Si(111) covered by 1 ML H (one per top Si atom), etch step (*Si)SiF3 + HF(g) → *SiH + SiF4(g) (HF breaking the last Si-Si back bond; once the site has reacted with 2 HF), 1.15 nm^2 surface supercell by transition-state theory on r2SCAN+rVV10 (remark: this method missed its lab check on barriers) -> log10 of the gas-surface reaction rate per open site in s⁻¹ at 1 Torr and 25 °C, gas phase as the initial state -17.8, log10 of the gas-surface reaction rate per open site in s⁻¹ at 1 Torr and 250 °C, gas phase as the initial state -9.1, log10 of the gas-surface reaction rate per open site in s⁻¹ at 1 Torr and 600 °C, gas phase as the initial state -4.3, log10 of the first-order rate constant in s⁻¹ for reaction of the adsorbed reactant at 25 °C -12.2, log10 of the first-order rate constant in s⁻¹ for reaction of the adsorbed reactant at 250 °C -2.1